Calculated properties

Q: What does DFT-r2SCAN give for Zn3FeS4 in P-4m2?
A: The maximum local moment m_max is 3.22 Bohr magnetons, the magnetization is 0.00 T and the energy advantage of parallel spin alignment over the best alternative arrangement is -169 meV per magnetic atom.

Q: What does r2SCAN+rVV10 give for a neutral Te vacancy in tetragonal TlInTe2 in I4/mcm?
A: The E_f(VX) for the most electronegative element X is 2.08 eV and the change in total cell magnetization due to one vacancy is 0.00 Bohr magnetons.

Q: What does DFT-r2SCAN give for Sr2CoB2O7 in P-421m?
A: The calculated density is 4.32 g/cm³, the energy relative to the most stable decomposition products is 98 meV per atom and the cohesion energy is 5.85 eV/atom.

Q: What does r2SCAN+U give for Co5O8 in R-3m?
A: The net spin moment is 0.0 μ_B/atom.

Q: What does r2SCAN+rVV10 give for Bi1 Ir1 Se1 in No. 29?
A: The calculated density is 12.62 g/cm³, the energy relative to the most stable decomposition products is 13 meV per atom and the cohesion energy is 4.60 eV/atom.
In experiments on Bi1 Ir1 Se1 (pyrite type, P213), the density is 12.82 g/cm³ (298 K, ordered, X-ray density).

Task: estimate the DFT-r2SCAN result for F3 Hf2 O4 Tl3 in No. 139.
Answer: average volume per atom 17 Å^3/atom

Task: estimate the DFT-PBE result for Os7 Si5 Zr6 in No. 189.
Answer: calculated density 11.36 g/cm³, energy relative to the most stable decomposition products 38 meV per atom, cohesion energy 7.34 eV/atom and Fermi-level density of states 0.52 per eV per atom

Q: What does DD-r2SCANH with spin-orbit coupling give for Ba1 Cu2 Se4 Sn1 in No. 40?
A: The theoretical Eg is 1.5 eV.
In the lab, it shows a band gap of 1.8 eV.

Task: estimate the r2SCAN+rVV10 result for Ag1 Cd1 Te2 Tl1 in No. 119.
Answer: calculated density 7.66 g/cm³, energy relative to the most stable decomposition products 38 meV per atom and cohesion energy 2.69 eV/atom

Q: What does DFT-r2SCAN give for B2 Gd1 Pt6 Rb1 in No. 191?
A: The average volume per atom is 21 Å^3/atom.

Q: What does r2SCAN+rVV10 give for Cs2NaCo(CN)6 in Fm-3m?
A: The calculated density is 2.67 g/cm³, the energy relative to the most stable decomposition products is 57 meV per atom and the cohesion energy is 5.41 eV/atom.

Task: estimate the r2SCAN+rVV10 result for Ba1 Sn1 Te4 Tl4 in No. 166.
Answer: average volume per atom 37 Å^3/atom

Q: What does r2SCAN+rVV10 give for Hf1 O2 S2 Zr1 in No. 166?
A: The average volume per atom is 17 Å^3/atom.

Q: What does DFT-PBE give for Ag2 F6 Mn1 in No. 164?
A: The calculated density is 5.33 g/cm³, the energy relative to the most stable decomposition products is -13 meV per atom and the cohesion energy is 3.53 eV/atom.

Task: estimate the DFT-HSE06 result for Bi3 F7 O1 in No. 8.
Answer: enthalpy of formation -2.2 eV/atom

Task: estimate the DFT-PBE result for As1 Cr1 S4 in No. 10.
Answer: calculated density 3.09 g/cm³, cohesion energy 3.53 eV/atom and Fermi-level density of states 0.26 per eV per atom

Q: What does DFT-HSE06 give for Be2 Ca1 Mg1 Se4 in No. 82?
A: The net spin moment is 0.0 μ_B/atom.

Task: estimate the DFT-HSE06 result for As1 Fe1 Mn1 Te1 in No. 25.
Answer: theoretical Eg 0.2 eV

Task: estimate the DFT-PBE result for O3 Zr2 in No. 137.
Answer: average volume per atom 11 Å^3/atom

Task: estimate the DFT-PBE result for B2 F8 Li1 Na1 in No. 8 (spin polarisation off).
Answer: calculated density 2.19 g/cm³ and cohesion energy 4.98 eV/atom

Task: estimate the DFT-r2SCAN result for Co1 Ge1 Hg1 S4 in No. 121.
Answer: net spin moment 0.0 μ_B/atom

Q: What does DFT-r2SCAN give for Ir1 Mn1 in No. 62?
A: The maximum local moment m_max is 3.45 Bohr magnetons, the magnetization is 0.00 T, the absolute spin polarisation at the Fermi level is 0.0 % and the energy advantage of parallel spin alignment over the best alternative arrangement is -294 meV per magnetic atom.

Q: What does DFT-r2SCAN give for K1 Rh1 Ru1 Sb2 in No. 129?
A: The net spin moment is 0.0 μ_B/atom.

Q: What does DFT-r2SCAN give for Fe2 Mn7 Sb8 in No. 156?
A: The maximum local moment m_max is 3.92 Bohr magnetons, the magnetization is 1.05 T, the absolute spin polarisation at the Fermi level is 18 % and the energy advantage of parallel spin alignment over the best alternative arrangement is 14 meV per magnetic atom.